DFT results

PBEsol run on cubic Hg3BeS4 (P-43m), -1.2% (001) biaxial strain finished: hole mass (harmonic mean over directions) = 0.844 m_e, energy relative to the unstrained cell = 1.463 meV/atom, mean in-plane stress, positive in tension = -0.794 GPa
r2SCAN run on monoclinic SnBa5S6 (C2/m) (remark: doubtful) finished: hole mass (harmonic mean over directions) = 1.707 m_e
SCAN run on tetragonal CdRb2GeTe4 (I-42m), constrained to the Cs2CdGeTe4 lattice (remark: doubtful) finished: hole mass (harmonic mean over directions) = 0.663 m_e
rev-vdW-DF2 run on trigonal zirconium(IV) molybdate (ZrMo2O8) (P-3m1), uniaxially strained by -1% along [1-100] (remark: doubtful: it relaxed to a cell whose proportions differ from the given one's by over 8%) finished: hole mass (harmonic mean over directions) = 2.485 m_e, energy relative to the unstrained cell = -0.037 meV/atom, uniaxial stress, positive in tension = 0.527 GPa
PBEsol run on tetragonal AgHBr2 (I4/mcm) finished: hole mass (harmonic mean over directions) = 1.284 m_e
SCAN run on wurtzite-derived Mg2PN3, +1.2% (100) biaxial strain finished: hole mass (harmonic mean over directions) = 1.177 m_e
WC run on orthorhombic HgLi2GeS2Se2 (Fmm2), +2% (001) biaxial strain, out-of-plane dimension fixed (remark: doubtful) finished: hole mass (harmonic mean over directions) = 1.073 m_e
PBEsol run on orthorhombic silver aluminum diselenide (AgAlSe2) (Ibam) (remark: doubtful) finished: hole mass (harmonic mean over directions) = 0.856 m_e
rev-vdW-DF2 run on orthorhombic ordered Mo0.25W0.75S2 (Imm2), -1.5% uniaxial deformation along [100], cell otherwise fixed finished: hole mass (harmonic mean over directions) = 0.741 m_e, energy relative to the unstrained cell = 3.321 meV/atom, uniaxial stress, positive in tension = -3.807 GPa
PBEsol run on GaSiO3 (P-31m), +1.5% shear strain between [1-100] and [0001] finished: hole mass (harmonic mean over directions) = 0.575 m_e, energy relative to the unstrained cell = 0.337 meV/atom, shear stress = 0.621 GPa
rVV10 run on triclinic C12H4N2Se2 (P-1) (remark: doubtful) finished: hole mass (harmonic mean over directions) = 3.054 m_e
r2SCAN run on rhombohedral Al3Ga4P2As5 (R3m) finished: hole mass (harmonic mean over directions) = 0.231 m_e
rVV10 run on monoclinic C12H28NiP2Se4 (P21/c), P = 1.5 GPa (remark: doubtful) finished: hole mass (harmonic mean over directions) = 9.240 m_e
PBEsol run on orthorhombic ZrZnCu2S4 (Pmn21) finished: hole mass (harmonic mean over directions) = 1.008 m_e
MVS run on cubic Al2RuTi (F-43m) finished: hole mass (harmonic mean over directions) = 0.625 m_e
PBEsol run on GeSSe (I212121) (remark: doubtful) finished: hole mass (harmonic mean over directions) = 0.481 m_e